First-principles data

| formula | space group | case | theory | result |
|---|---|---|---|---|
| (100) PbBe<sub>8</sub>Ge<sub>7</sub>P<sub>16</sub> surface | P-4 | - | r²SCAN | surface energy 1.0 J/m² |
| IrCo<sub>3</sub> | C2/m | - | r²SCAN | formation energy 0.0 eV per atom |
| AlIn<sub>3</sub>Cs<sub>4</sub>Si<sub>2</sub>P<sub>8</sub> | P2<sub>1</sub>2<sub>1</sub>2 | - | r2SCAN+rVV10, quasi-harmonic to first order | mean linear thermal expansion at 300 K by r2SCAN 14.9 10⁻⁶/K; mean linear thermal expansion from 300 to 1000 K by r2SCAN 15.5 10⁻⁶/K; mean Grüneisen parameter at 300 K by r2SCAN 1.05; thermal pressure coefficient at 300 K by r2SCAN 1.41 MPa/K |
| LiBaN | P42/mmc | (001) surface | r²SCAN | surface energy 0.6 J/m² |
| (0001) Nb<sub>2</sub>SnTlS<sub>4</sub> surface | P-3m1 | - | r2SCAN+rVV10 | work function 6.1 eV |
| α-lithium gallium oxide | - | H<sub>i</sub> | the study of a defect in HSE06 (with r2SCAN+rVV10's lattice and size correction) | interstitial hydrogen's donor level below the conduction-band bottom, by HSE06 0.92 eV; defect's acceptor level by HSE06, above the valence-band top 5.14 eV; defect's deepest level by HSE06, from the nearer band edge 0.92 eV; formation energy of interstitial H⁺ at the valence-band top, from H2 gas, by HSE06 -1.86 eV |
| (10-10) Pd<sub>6</sub>Ba<sub>9</sub>O<sub>2</sub> surface | P-62m | - | r²SCAN | surface energy 0.3 J/m² |
| Mg2ZnBeTe4 | Pc | - | r2SCAN+rVV10 | hole mass in the heaviest direction 1.24 mₑ; holes' distance to the next band at their edge 0.00 eV; holes' least distance to the next band, among the states near their edge 0.00 eV; distance from the holes' edge to the other spin's 0.00 eV |
| ordered Sn<sub>0.75</sub>Ge<sub>0.25</sub>Te | R3m | V<sub>Te</sub><sup>×</sup> | r2SCAN+rVV10 | change of the net moment by a vacancy 0.00 μB |
| (110) In<sub>2</sub>PbSrGe<sub>8</sub>N<sub>14</sub> surface | P-4 | - | r²SCAN | surface energy 1.4 J/m² |
| La<sub>7</sub>Ni<sub>8</sub>ScO<sub>32</sub> | P1 | - | r2SCAN+U | largest atomic moment 0.95 μB; magnetisation 0.00 T; lead of parallel spins over the best other order -5.1 meV per magnetic atom |
| Sc<sub>6</sub>Rb<sub>2</sub>Se<sub>9</sub> | P-31m | - | r²SCAN | bulk modulus 43 GPa |
| VInO<sub>2</sub>F<sub>4</sub> | P2/c | - | r2SCAN+rVV10 | shear modulus 29 GPa; Young's modulus 69 GPa |
| Pd<sub>2</sub>La<sub>2</sub>O<sub>7</sub> | Fd-3m | - | r²SCAN | density 6.90 g/cm³; energy above competing phases -33 meV/atom; cohesive energy 5.29 eV/atom |
| trihafnium tetranitride (Hf<sub>3</sub>N<sub>4</sub>) | P2/c | - | r²SCAN | formation energy -1.8 eV per atom |
| InPb<sub>7</sub>Te<sub>8</sub> | Fm-3m | - | r2SCAN+rVV10 | shear modulus 24 GPa; Young's modulus 60 GPa |